Calculated properties

amorphous SiO2 surface bearing 4.1 OH groups per nm², inhibitor layer of butyl(dimethylamino)dimethylsilane (bound by SiMe2(nBu)(NMe2) + H* → SiC6H15* + C2H7N), lateral cell area: 1.45 nm² | HSE06-D3(BJ)//r²SCAN+rVV10 (remark: r2SCAN+rVV10 missed its lab check on layers' densities and losses; one patch of a glass that a learned potential made; the slab has a lower form) | reaction energy per added molecule (from 0 to 0.7 per nm²) -1.39 eV | reaction energy per added molecule (from 0.7 to 1.4 per nm²) -1.22 eV | reaction energy per added molecule (from 1.4 to 2.1 per nm²) -1.27 eV | reaction energy per added molecule (from 2.1 to 2.8 per nm²) -0.71 eV
amorphous InGaZnO4 with a low mass density of 4.75 g cm⁻³, O atom (of a hydroxyl; neighbours Ga at 1.85 Å (which has 4 O), Zn at 1.93 Å (4 O); H at 1.014 Å; 1.01 Å from the defect) at interstitial H (charge -1; as a hydroxyl; nearest metals Ga at 2.3 Å, Zn at 2.5 Å, Ga at 2.7 Å, Ga at 2.8 Å and Zn at 3.0 Å) | LAK ΔSCF on r²SCAN geometries (remark: a learned potential made the glass; it may ionize in a larger cell; metals trap two of the electrons, and in HSE06 such forms are almost never as stable as charge +1; includes a lasting rearrangement of the glass; without the cell's charged background, about 0.2 eV higher per unit of positive charge) | core-level O 1s binding-energy shift (relative to its element's mean in the defect-free film) 1.10 eV